## orthorhombic Au1 Ca4 N2 Sn1(010) (No. 38), 3.5-Å-thick slab
optB88-vdW results
remark: doubtful: the cells may differ in a second way, such as a distortion that only some of them made, so their differences needn't come from the stated change
work function: 2.79 eV

## tetragonal ordered LaIr2Sn1.5Ge0.5 (No. 115), neutral Sn-on-Ir antisite (SnIr) (site 1 of 3), supercell of 30 atoms
DFT-HSE06 results
density of states within about 0.4 eV of the Fermi level: 0.438 states/eV per atom

## orthorhombic In1 N1 O1 Zn1 (No. 29)
SOGGA results
remark: doubtful: it includes the strain energy of another functional's geometry
formation energy: -0.69 eV per atom

## hexagonal C1 Hf2 Si1(11-20) (No. 194), 8.1-Å-thick slab
DFT-HSE06 results
work function: 3.35 eV

## B2 RhAl (Pm-3m), Re substituting for Al, 1 in 16
r2SCAN+D3(BJ)-ATM results
density of states within about 0.4 eV of the Fermi level: 0.399 states/eV per atom
spin polarisation near the Fermi level: 14.42 %
net spin moment of the cell: 3.357 μB
largest spin moment on one atom: 1.733 μB

## WIr2In (P4/mmm), (110) surface, 16.1 Å film
HSE12 results
theoretical band gap: 0.00 eV

## tetragonal Au1 Cu1 Ga2 La1(110) (No. 129), 6.5-Å-thick slab
DFT-PBEsol results
density of states within about 0.2 eV of the Fermi level: 0.844 states/eV per atom

## pyrite-type zinc peroxide(110), 5.2-Å-thick slab
DFT-HSE06 results
mean distance to the nearest neighbour: 1.651 Å
distance between the film's outermost nuclei: 4.740 Å
shortest distance between two atoms: 1.446 Å

## Ba2AlGa3O8 (P3)
DFT-r2SCAN results
volume: 15.7 Å³ per atom

## hexagonal B1 Ga2 Mg3 Ru3 (No. 189), neutral Mg-on-Ru antisite (MgRu), supercell of 27 atoms
DFT-PBEsol results
density of states within about 0.4 eV of the Fermi level: 0.396 states/eV per atom

## orthorhombic Co2 Pd1 Pt3 Si6 (No. 25)
DFT-r2SCAN results
volume: 13.3 Å³ per atom

## tetragonal Pt2 Sc1 Zn1(100) (No. 119), 3.8-Å-thick slab
DFT-r2SCAN results
density of states within about 0.2 eV of the Fermi level: 0.477 states/eV per atom